Computed values

Task: estimate the r²SCAN result for NaMgF3 in Pm-3m.
Answer: density 2.95 g/cm³, energy above competing phases 50 meV/atom and cohesive energy 4.55 eV/atom
Experiment gives NaMgF3 (neighborite, perovskite type, Pcmn, Pnma) a density of 3.058 g/cm³ (X-ray density).

Task: estimate the r2SCAN+rVV10 result for ordered Rb1.5K0.5S in P42/mcm, #132.
Answer: density 2.70 g/cm³, energy above competing phases 15 meV/atom and cohesive energy 2.83 eV/atom

Task: estimate the r²SCAN result for Rh2BiSb in P21/m, #11.
Answer: density 11.34 g/cm³, energy above competing phases 12 meV/atom, cohesive energy 4.28 eV/atom and states at Fermi level 0.50 per eV per atom

Q: What does GGA-PBE give for MnAs in Pnma?
A: The density is 7.56 g/cm³, the energy above competing phases is -54 meV/atom, the cohesive energy is 3.68 eV/atom and the states at Fermi level is 0.56 per eV per atom.
In experiments on MnAs (P63/mmc), the density is 6.18 g/cm³.

Q: What does GGA-PBE give for LiSmAs in P4/nmm?
A: The density is 6.23 g/cm³ and the states at Fermi level is 0.49 per eV per atom.

Q: What does GGA-PBE give for thenardite-type Ag2SO4?
A: The density is 5.02 g/cm³, the energy above competing phases is -68 meV/atom and the cohesive energy is 3.78 eV/atom.
Experimentally, Ag2SO4 (Fddd) has a density of 5.45 g/cm³ (orthorhombic).

Q: What does r2SCAN+U+rVV10 give for LiMnO2 in P21/m?
A: The density is 4.28 g/cm³ and the energy above competing phases is 16 meV/atom.
Experiment gives LiMnO2 (orthorhombic, Pmmn) a density of 4.2 g/cm³.

Task: estimate the r2SCAN+rVV10 result for RbReN3Cl5 in P-1.
Answer: density 3.53 g/cm³, energy above competing phases 36 meV/atom and cohesive energy 3.93 eV/atom

Q: What does r2SCAN+D4 give for SiNHCl7 in P1, #1?
A: The density is 1.91 g/cm³ and the energy above competing phases is 204 meV/atom.

Task: estimate the GGA-PBE result for Ca2CoTaO6 in P21/c.
Answer: density 6.13 g/cm³, energy above competing phases 39 meV/atom and cohesive energy 6.09 eV/atom

Q: What does r2SCAN+rVV10 give for Mg10O10S in P2, #3?
A: The density is 3.42 g/cm³, the energy above competing phases is 37 meV/atom and the cohesive energy is 5.21 eV/atom.

Q: What does rev-vdW-DF2 give for Ba4TlN2 in R-3m?
A: The density is 5.72 g/cm³, the energy above competing phases is 35 meV/atom and the states at Fermi level is 0.64 per eV per atom.

Q: What does r²SCAN give for EuCd2As2 in P-3m1?
A: The density is 6.97 g/cm³, the energy above competing phases is -85 meV/atom, the cohesive energy is 2.79 eV/atom and the states at Fermi level is 0.04 per eV per atom.

Task: estimate the GGA-PBE result for GdHO in Pnma, #62.
Answer: density 7.25 g/cm³, energy above competing phases -30 meV/atom and cohesive energy 5.24 eV/atom

Task: estimate the GGA-PBE result for GdMg7 in R-3m, #166.
Answer: density 2.80 g/cm³, cohesive energy 1.79 eV/atom and states at Fermi level 0.47 per eV per atom

Q: What does GGA-PBE give for B2O2S in R3, #146?
A: The density is 1.11 g/cm³, the energy above competing phases is 2 meV/atom and the cohesive energy is 6.08 eV/atom.

Task: estimate the r²SCAN result for KUAsS in P4/nmm, #129.
Answer: density 4.54 g/cm³, energy above competing phases 231 meV/atom, cohesive energy 4.19 eV/atom and states at Fermi level 0.45 per eV per atom

Q: What does r2SCAN+rVV10 give for CoAlO2(OH)2 in P21/m?
A: The density is 4.42 g/cm³, the energy above competing phases is 22 meV/atom and the cohesive energy is 5.00 eV/atom.

Task: estimate the r²SCAN result for ZrCoSi in Pnma, #62 (NM calculation).
Answer: density 6.74 g/cm³, cohesive energy 5.83 eV/atom and states at Fermi level 0.64 per eV per atom

Task: estimate the r²SCAN result for Li3Hg in I4/mmm, #139.
Answer: density 5.29 g/cm³, energy above competing phases 14 meV/atom, cohesive energy 1.57 eV/atom and states at Fermi level 0.35 per eV per atom

Task: estimate the r²SCAN result for Lu2Y2AgAu3 in I-4m2.
Answer: density 11.35 g/cm³, energy above competing phases 17 meV/atom, cohesive energy 4.53 eV/atom and states at Fermi level 0.50 per eV per atom

Task: estimate the r²SCAN result for Nd6Mn4P4O7 in P-4m2.
Answer: density 5.95 g/cm³ and energy above competing phases 41 meV/atom

Task: estimate the r2SCAN+rVV10 result for monoclinic CsH2PO4 in P21/m, #11.
Answer: density 3.42 g/cm³, energy above competing phases -10 meV/atom and cohesive energy 4.55 eV/atom
Measurements on it find a density of 3.2 g/cm³ (monoclinic).

Task: estimate the r²SCAN result for Co3Al3Cr2O12 in R3.
Answer: density 5.24 g/cm³, energy above competing phases 30 meV/atom and cohesive energy 5.62 eV/atom

Task: estimate the r2SCAN+U+rVV10 result for LiNiO2 in P-1, #2.
Answer: density 4.96 g/cm³ and energy above competing phases 19 meV/atom
Experiment gives LiNiO2 (layered, R-3m) a density of 4.7 g/cm³.

Task: estimate the r²SCAN result for YRu4P12 in Im-3.
Answer: density 5.50 g/cm³, energy above competing phases 50 meV/atom, cohesive energy 4.83 eV/atom and states at Fermi level 0.24 per eV per atom

Q: What does r²SCAN give for Zr5CuAs3 in P63/mcm, #193?
A: The density is 7.52 g/cm³, the energy above competing phases is 65 meV/atom, the cohesive energy is 5.52 eV/atom and the states at Fermi level is 0.46 per eV per atom.

Q: What does r2SCAN+D4 give for Pt2COCl4 in P-1, #2?
A: The density is 5.20 g/cm³ and the energy above competing phases is 53 meV/atom.

Q: What does GGA-PBEsol give for LuPdAl in P-62m?
A: The density is 9.20 g/cm³ and the states at Fermi level is 0.62 per eV per atom.

Q: What does r²SCAN give for LiNiCo3O8 in R-3m, #166?
A: The density is 4.71 g/cm³, the energy above competing phases is 75 meV/atom, the cohesive energy is 4.55 eV/atom and the states at Fermi level is 0.29 per eV per atom.

Task: estimate the GGA-PBE result for SmZn2 in Imma, #74.
Answer: density 7.42 g/cm³, energy above competing phases -34 meV/atom and states at Fermi level 0.87 per eV per atom

Task: estimate the r2SCAN+rVV10 result for Y3Bi5Se5S7 in Pm, #6.
Answer: density 6.43 g/cm³ and cohesive energy 4.17 eV/atom